First-principles data

| formula | case | functional | remark | result |
|---|---|---|---|---|
| bare W(110) | reaction HfCp2Cl2 → C10H9Cl2Hf* + H* (by C-H scission; HfCp2Cl2 = dichlorobis(cyclopentadienyl)hafnium) at a full inhibitor layer of (dimethylamino)trimethylsilane (bound by SiMe3(NMe2) → SiC5H14N* + ½ H2; 2.0 per nm²), 1.48 nm² cell | r2SCAN+rVV10 | the inhibitors move aside, over an unknown barrier | Bader charge on the reacting C atom in the transition state -0.50 e; Bader charge on the reacting H atom in the transition state -0.09 e |
| bare Ru(0001) | reaction Ru(dmbd)(CO)3 → Ru(dmbd)(CO)2* + CO* (Ru(dmbd)(CO)3 = tricarbonyl(2,3-dimethylbutadiene)ruthenium) at a full inhibitor layer of acetylacetone (enol) (bound by Hacac → C5H7O2* + ½ H2; 2.5 per nm²), 1.57 nm² cell | r2SCAN+rVV10 | the inhibitors move aside, over an unknown barrier | Bader charge on the reacting C atom in the transition state 0.57 e |
| amorphous SiO2 with 4.1 OH per 100 Å² of surface | reaction [C2H2O2]H* + RuO4 → [C2H2O2]ORuO2(OH)* at a full inhibitor layer of acetic acid (bound by AcOH + OH* → C2H3O2* + H2O; 3.4 per nm²), less one molecule per cell,, 1.45 nm² of surface per supercell | r2SCAN+rVV10 | one patch of a glass that a learned potential made; the slab has a lower form | Bader charge on the reacting C atom in the transition state -0.10 e; Bader charge on the reacting H atom in the transition state 0.49 e |
| pristine Pt(111) | reaction AcOH → C2H3O2* + H* (by C-H scission; AcOH = acetic acid), 1.07 nm² of surface per supercell | r2SCAN+rVV10 | its electronic state is in doubt | Bader charge on the reacting C atom in the transition state -0.12 e; Bader charge on the reacting H atom in the transition state 0.11 e |